{"formula": "rhombohedral BaTiO3", "sg": "R3m", "case": "Y on Ti's site", "xc": "DFT-HSE06", "Y–O nearest-neighbour bond length for charge +1 [Å]": 2.16, "Δr(Y) from the lattice site, q = +1 [Å]": 0.20, "Y–O nearest-neighbour bond length for charge -1 [Å]": 2.17, "Δr(Y) from the lattice site, q = -1 [Å]": 0.13}